DFT results

Mn1 O4 Zn2 (P4122) was studied in r2SCAN meta-GGA, where its net spin moment equals 0.4 μ_B/atom.
LaNdO3 (P3m1) (-0.8% biaxial strain in the (0001) plane) was studied in DFT-LDA, where its net spin moment equals 0.6 μ_B/atom.
VMoO5 (P4/n) was studied in rSCAN, where its net spin moment equals 0.1 μ_B/atom.
S1 Se3 V1 W1 (P3m1) was studied in DFT-LDA, where its net spin moment equals 0.1 μ_B/atom.
Within r2SCAN+rVV10, ilmenite-type MnGeO3 (R-3) (biaxially strained by +2.4% in the (0001) plane) is found to have a net spin moment of 0.0 μ_B/atom.
Within DFT (PBEsol), Fe1 Mn1 Ni3 Pd3 (P-4m2) (biaxially strained by +2% in the (001) plane) is found to have a net spin moment of 1.2 μ_B/atom.
Co1 Ni3 (R-3m) (under uniaxial strain of -1% in the [0001] direction) was studied in DFT-LDA, where its net spin moment equals 0.8 μ_B/atom. In experiments on unstrained Co0.25Ni0.75 (alloy, fcc, Fm-3m), the saturation moment per atom is 0.876 μB (298 K).
F4 In1 Mn1 (P-43m) was studied in DFT (PBE) (remark: not the ground state), where its net spin moment equals 0.7 μ_B/atom.